First-principles data

Compound & System & Method & Remark & Electric quadrupole interaction constant C_Q(⁶⁷Zn) [MHz] & EFG asymmetry parameter η \\
\hline
non-crystalline InGaZnO4 formed by cooling at 3 kelvin per picosecond & Zn atom (bonded to 4 O; to 5 O without the defect; 2.32 Å from the defect) at an O vacancy (charge 0; the missing O was bonded to 1 In, 1 Ga and 2 Zn; nearest metals Zn at 1.7 Å, Ga at 1.8 Å, Zn at 2.3 Å, In at 2.4 Å and Zn at 2.9 Å) & DFT-r2SCAN & such values missed their lab check; a learned potential made the glass & 20.3 & 0.87 \\